Simulation summary

Task: estimate the r2SCAN+rVV10 result for the reaction AlMe3 → AlMe2* + Me* (dissociative adsorption) on (0001)-oriented Ru surface carrying 25% of a monolayer of O in hcp hollows with 2×2 ordering (1.01 nm² simulation cell) (remark: the saddle covers only a later part of the step).
Answer: TS bond length of the Al–C bond that is cleaved 2.54 angstrom and lower bound on the imaginary frequency of the transition state 58 cm⁻¹

Q: What does r2SCAN+rVV10 give for the reaction Al(iBu)3 → Al(iBu)2* + iBu* (Al(iBu)3 = triisobutylaluminium) on W(110) (clean surface) (1.48 nm² periodic slab model)?
A: The d_TS(Al–C) of the bond cleaved in the reaction is 2.49 angstrom and the lower bound on the imaginary frequency of the transition state is 62 cm⁻¹.

Task: estimate the r2SCAN+rVV10 result for the reaction AlMe* → Al* + Me* (further dissociation; following AlMe3 → AlMe2* + Me* and then AlMe2* → AlMe* + Me*; the grafted Al is bonded to four Mo of the surface) on bare Mo(110) (1.12 nm² cell).
Answer: TS bond length of the Al–C bond that is cleaved 2.14 angstrom and lower bound on the imaginary frequency of the transition state 72 cm⁻¹